Calculations on Mn on Li's site in LiBO2 (space group I-42d) (in the growth that favours it most) with r²SCAN with HSE06 band edges (remark: further charges may be stable) yield a formation energy with Fermi level at valence band top (charge +3) of -5.32 eV, a formation energy with Fermi level at valence band top (charge +2) of -5.04 eV, a formation energy with Fermi level at valence band top (charge +1) of -3.15 eV, a formation energy with Fermi level at valence band top (charge 0) of 3.65 eV, a formation energy with Fermi level at valence band top (charge -1) of 11.46 eV and a formation energy with Fermi level at valence band top (charge -2) of 18.66 eV.
Calculations on B on Al's site in HoAl3(BO3)4 (space group R32) (in the growth that favours it most) with r²SCAN with HSE06 band edges (remark: further charges may be stable) yield a formation energy with Fermi level at valence band top (charge 0) of 2.85 eV, a formation energy with Fermi level at valence band top (charge -1) of 9.30 eV and a formation energy with Fermi level at valence band top (charge -2) of 14.87 eV.
With r²SCAN with HSE06 band edges, we obtain for a $\mathrm{Mg_{Cu}}$ center in CuScS$_{2}$ (space group P3m1) (growth conditions giving the lowest defect formation energy) a formation energy with Fermi level at valence band top (charge +1) of 0.00 eV and a formation energy with Fermi level at valence band top (charge 0) of 1.86 eV.
With r²SCAN+rVV10 with HSE06 band edges, we obtain for a $\mathrm{N_{As}}$ center in lanthanum diarsenide (space group P2$_{1}$/c) (site 4e, (x, y, z) = (0.46, 0.15, 0.67), μ limit with the lowest defect E$_{form}$) a formation energy with Fermi level at valence band top (charge 0) of 2.54 eV and a formation energy with Fermi level at valence band top (charge -2) of 3.37 eV.
With r²SCAN with HSE06 band edges, we obtain for Be on B's site in Ba3Al(BO3)3 (space group R-3) (in the growth that favours it most) a formation energy with Fermi level at valence band top (charge +1) of 1.00 eV, a formation energy with Fermi level at valence band top (charge 0) of 2.22 eV and a formation energy with Fermi level at valence band top (charge -1) of 3.63 eV.
Calculations on a $\mathrm{V_{O}}$ center in orthorhombic zirconium tungstate phosphate (8d (0.03, 0.17, 0.42), at the defect's most favourable chemical potentials) with r²SCAN with HSE06 band edges (remark: further charges may be stable) yield a formation energy with Fermi level at valence band top (charge +2) of -3.63 eV, a formation energy with Fermi level at valence band top (charge +1) of 0.02 eV and a formation energy with Fermi level at valence band top (charge 0) of 2.62 eV.
Calculations on a $\mathrm{N_{O}}$ center in CuNb$_{3}$O$_{8}$ (space group P2$_{1}$/c) (site 4e, (x, y, z) = (0.35, 0.6, 0.54), μ limit with the lowest defect E$_{form}$) with r²SCAN with HSE06 band edges yield a formation energy with Fermi level at valence band top (charge 0) of 3.58 eV and a formation energy with Fermi level at valence band top (charge -1) of 3.62 eV.
Calculations on interstitial H in SnGeO4 (space group I41md) (in the growth that favours it most) with r²SCAN with HSE06 band edges yield a formation energy with Fermi level at valence band top (charge +1) of -1.80 eV and a formation energy with Fermi level at valence band top (charge 0) of 1.24 eV.